DFT results

(0 0 1)-oriented CuLi3O3 surface (P4_2/mnm, no. 136) by r2SCAN+rVV10 => E_surf 0.87 J/m2
(10-16)-oriented Hf2Sc3B4N3 surface (P6_3mc, no. 186) by DFT-PBEsol => E_surf 2.82 J/m2
(01-12)-oriented CaBa2Te3 surface (P-3m1, no. 164) by r2SCAN+rVV10 => E_surf 0.39 J/m2
(1 0 0)-oriented tetragonal pentamolybdenum trisilicide surface (I4/mcm, no. 140) by DFT-r2SCAN => E_surf 2.55 J/m2
(1 1 0)-oriented ZrGaY4S4 surface (I4/m, no. 87) by DFT-PBEsol => E_surf 1.00 J/m2
(1 1 0)-oriented cubic perovskite strontium zirconate surface by DFT-r2SCAN => E_surf 1.17 J/m2
MgSb2O6 (P321), (11-21) surface by r2SCAN+rVV10 (remark: may be polar) => E_surf 1.65 J/m2
ZrAgZn (P63/mmc), (0001) surface by DFT-r2SCAN => E_surf 1.56 J/m2
(10-11)-oriented PdMgTeO6 surface (P321, no. 150) by DFT-r2SCAN (remark: may be polar) => E_surf 1.32 J/m2
(1 1 0)-oriented OsSbAs surface (Pmn2_1, no. 31) by r2SCAN+rVV10 => E_surf 1.58 J/m2
(1 -1 0)-oriented V2Cr2Tl3KCl10F2 surface (P1, no. 1) by DFT-r2SCAN => E_surf 0.10 J/m2
(1 0 2)-oriented Al2PtOsY2 surface (Pmc2_1, no. 26) by DFT-r2SCAN => E_surf 1.42 J/m2
(1 -1 1)-oriented WNb2Li3O6 surface (P-1, no. 2) by DFT-r2SCAN (remark: may be polar) => E_surf 1.84 J/m2
LaSbTe (P4/nmm), (001) surface by r2SCAN+D4 => E_surf 0.42 J/m2
(10-12)-oriented Rh3FeMn2 surface (P-3m1, no. 164) by DFT-r2SCAN => E_surf 2.17 J/m2
Zr3Pt2CuIn2Sb (I-4m2), (100) surface by DFT-r2SCAN => E_surf 1.78 J/m2
(0001)-oriented Sm18Si4As17 surface (R-3m, no. 166) by DFT-r2SCAN => E_surf 0.71 J/m2
(1 0 0)-oriented Al2ZnMgAs2Te2 surface (P-42_1m, no. 113) by DFT-r2SCAN => E_surf 0.61 J/m2
Na8Bi3Nb5O24 (R3), (0001) surface by DFT-r2SCAN => E_surf 0.42 J/m2
tricopper arsenide (Cu3As) (P6_3/mmc, no. 194), (10-10) facet by r2SCAN+rVV10 => E_surf 0.99 J/m2
Sr2GeVO6 (I4/mmm), (310) surface by DFT-r2SCAN => E_surf 0.93 J/m2
barium zinc orthosilicate (BaZnSiO4) (P6_3, no. 173), (11-20) facet by DFT-r2SCAN => E_surf 1.06 J/m2
(11-21)-oriented PbBAsO5 surface (P3_1, no. 144) by DFT-r2SCAN => E_surf 0.57 J/m2
(10-11)-oriented AlB2-type titanium diboride surface (P6/mmm, no. 191) by DFT-r2SCAN => E_surf 3.24 J/m2
(3-2-12)-oriented Zr6SiBr12 surface (R-3, no. 148) by r2SCAN+rVV10 (remark: perhaps lowered by a distortion) => E_surf 0.31 J/m2
Y7Ga16Pb (P6/mmm), (10-11) surface by DFT-r2SCAN => E_surf 1.02 J/m2
CuZrO3 (P21/c), (100) surface by r2SCAN+U+rVV10 => E_surf 0.96 J/m2
copper(II) nitrate (Cu(NO3)2) (Pmc2_1, no. 26), (0 1 1) facet by r2SCAN+U+rVV10 (remark: may be polar) => E_surf 0.32 J/m2
inverse spinel NiFe2O4 (Imma), (103) surface by DFT-r2SCAN => E_surf 1.57 J/m2
(10-11)-oriented Zr2KO2N surface (P6_3mc, no. 186) by DFT-r2SCAN (remark: may be polar) => E_surf 1.34 J/m2
(0 1 0)-oriented Ir8Ta5Ti3Li3Si8 surface (Pmm2, no. 25) by DFT-r2SCAN (remark: may be polar) => E_surf 2.11 J/m2
(0 1 0)-oriented M'-lutetium tantalate surface by DFT-r2SCAN => E_surf 0.80 J/m2